Simulation summary

La2Pd4AsP3 in P-4m2 / r²SCAN / states at the Fermi level per eV per atom of its element (La 5d): 0.27 / states at the Fermi level per eV per atom of its element (La 4f): 0.074 / states at the Fermi level per eV per atom of its element (Pd 4d): 0.23 / states at the Fermi level per eV per atom of its element (As 4s): 0.021 / states at the Fermi level per eV per atom of its element (As 4p): 0.21 / states at the Fermi level per eV per atom of its element (P 3p): 0.30
Sc2Pt3Si5 in Cmc2_1 / r²SCAN / states at the Fermi level per eV per atom of its element (Sc 3d): 0.28 / states at the Fermi level per eV per atom of its element (Pt 5d): 0.056 / states at the Fermi level per eV per atom of its element (Si 3p): 0.11
BaNiZn2 in Cmcm / r²SCAN / states at the Fermi level per eV per atom of its element (Ba 5d): 0.73 / states at the Fermi level per eV per atom of its element (Ni 3d): 0.46 / states at the Fermi level per eV per atom of its element (Zn 3d): 0.010
Ba2Pt3Si5 in Ibam / r²SCAN / states at the Fermi level per eV per atom of its element (Ba 5d): 0.32 / states at the Fermi level per eV per atom of its element (Pt 5d): 0.19 / states at the Fermi level per eV per atom of its element (Si 3p): 0.27
BaYbCdSbP in Cmc2_1 / r2SCAN+rVV10 / states at the Fermi level per eV per atom of its element (P 3p): 0.011
La3GaO in P4/mmm / r²SCAN / states at the Fermi level per eV per atom of its element (La 5d): 1.00 / states at the Fermi level per eV per atom of its element (La 4f): 0.17 / states at the Fermi level per eV per atom of its element (Ga 4s): 0.051 / states at the Fermi level per eV per atom of its element (Ga 4p): 0.63 / states at the Fermi level per eV per atom of its element (O 2p): 0.052
Ti2PtCu3 in Fddd / r²SCAN / states at the Fermi level per eV per atom of its element (Ti 3d): 0.90 / states at the Fermi level per eV per atom of its element (Pt 5d): 0.14 / states at the Fermi level per eV per atom of its element (Cu 3d): 0.088
Y2Cu4GaSi3 in P-4m2 / r²SCAN / states at the Fermi level per eV per atom of its element (Y 4d): 0.47 / states at the Fermi level per eV per atom of its element (Cu 3d): 0.10 / states at the Fermi level per eV per atom of its element (Ga 4s): 0.041 / states at the Fermi level per eV per atom of its element (Ga 4p): 0.23 / states at the Fermi level per eV per atom of its element (Si 3p): 0.31